We ran HSE on silicon on the gallium site (site 2 of 2) in orthorhombic InGa4Te7 (indium gallium telluride) in Pmn21 (on 1 of 8 sublattice sites) and found that its calculated widest gap near the Fermi level is 1.206 eV.

We ran BEEF-vdW on tetragonal intermetallic WRh2 in I41/amd and found that its density of states within about 0.4 eV of the Fermi level is 0.794 states/eV per atom.

We ran DFT-LDA on the (100) orthorhombic Cu2SiSe3 surface in Cmc21 (11.5-Å-thick slab) and found that its electron affinity is 3.85 eV.

When a neutral vacant indium site in tetragonal intermetallic Ca4Au5In in P4/mmm (40-atom supercell, referenced to the pure elements) is calculated with r²SCAN, the formation energy is 0.62 eV.

We ran HSE on the (010) surface of AgCdAlTe3 in Cm (11.1 Å film) and found that its surface energy is 0.23 J/m2.

We ran r²SCAN on the (110) surface of ScTiO in P4/nmm (8.9 Å film) and found that its surface energy is 1.50 J/m2.

When Si substituting for Cu in Cu2HgSnTe4 in I-42m (1 in 8) is calculated with HSE, the calculated gap between filled and empty levels is 0.000 eV.

We ran HSE on the (110) facet of tetragonal PdAl4Si (palladium aluminum silicide) in I41/amd (8.4-Å-thick slab) and found that its calculated band gap is 0.00 eV.

We ran HSE on the (100) surface of Sc5CO5 in C2/m (9.4 Å film) and found that its work function is 2.07 eV.

We ran OFR2 on monoclinic LaYCrN4 (lanthanum yttrium chromium nitride) in P21/m and found that its calculated smallest direct gap is 1.462 eV.

When rhombohedral Ga4AlN2P3 in R3m is calculated with r²SCAN, the volume is 16.5 Å³/atom.

We ran GGA-PBEsol on orthorhombic IrNiGe2 (iridium nickel germanide) in Pmc21 and found that its calculated band gap is 0.00 eV.

When the (110) tetragonal intermetallic FePt4Pd4 surface in I4/mmm (5.8-Å-thick slab) is calculated with HSE, the magnetic moment is 0.81 μB/atom.

When Ag substituting for Sn in LiNbO3-type ZnSnO3 in R3c (1 in 8) is calculated with MACE-MPA-0 (machine-learned potential), the substitution energy is 5.98 eV.

We ran GGA-PBEsol on arsenic on the tellurium site in orthorhombic CaLaCuSe2Te in Cmcm (on 1 of 6 sublattice sites) and found that its substitution energy is 1.23 eV.

When the (010) monoclinic BaAgSbSe3 surface in P21/m (10.6-Å-thick slab) is calculated with r²SCAN, the electron affinity is 3.37 eV.

We ran r2SCAN+D3(BJ)+SOC on tetragonal intermetallic LaCu2Zn4 in I4/mmm and found that its formation energy is -0.21 eV/atom.

We ran r²SCAN on tin on the thallium site in tetragonal AuTlS2 (gold thallium sulfide) in P4/mbm (on 1 of 8 sublattice sites) and found that its substitution energy is 1.13 eV.

We ran r²SCAN on a neutral vacant selenium site (site 1 of 3) in monoclinic ordered HfSnS2.5Se1.5 in Pm (24-atom supercell, referenced to the pure elements) (remark: doubtful: it includes the strain energy of another functional's geometry) and found that its formation energy is 1.62 eV.

When orthorhombic ordered Cd0.25Zn0.75Se0.25S0.5Te0.25 in Imm2 is calculated with Stillinger-Weber (force field), the bulk modulus is 76 GPa.

We ran HSE on Pt substituting for Ag (next to 3 Te) in Rb2Ag2SeTe in P-6m2 (1 in 8) (remark: doubtful: it includes the strain energy of another functional's geometry) and found that its substitution energy is 0.49 eV.

When titanium on the niobium site (site 2 of 4) in triclinic VNb4O12 (vanadium niobium oxide) in P1 (on 1 of 8 sublattice sites) is calculated with r2SCAN+D3(BJ)-ATM, the substitution energy is -0.36 eV.

We ran HSE on triclinic intermetallic PtCu5Ni in P1 and found that its calculated band gap is 0.00 eV.

When tetragonal intermetallic Ir3Ga2Al in P4/mmm is calculated with GGA-PBEsol (remark: without LO-TO splitting), the highest zone-center phonon is 378 cm-1.